DFT results

Q: What does HSE give for C3H10N2O2 in No. 33?
A: The computed least direct gap is 6.31 eV and the computed band gap with spin-orbit coupling is 6.31 eV.

Q: What does r²SCAN give for Fe1 Nb1 Pt14 in No. 123?
A: The volume is 15.2 Å³/atom.